First-principles data

amorphous InGaZnO4, Zn atom (neighbours O at 1.97, 2.05 and 2.18 Å; H at 1.72 and 1.77 Å; nearest metal Zn at 2.69 Å; 1.7 Å from the defect) at an O vacancy holding two H (charge 0; as two H on metals; the missing O was bonded to 1 Ga and 3 Zn; nearest metals Zn at 1.7 Å, Zn at 1.9 Å, Zn at 2.5 Å, Ga at 3.1 Å and In at 3.4 Å); HSE06 ΔSCF on r²SCAN geometries (remark: not checked against measurements; a learned potential made the glass); Zn 2p core-level shift (CLS) from the mean Zn binding energy in the pristine film: 0.11 eV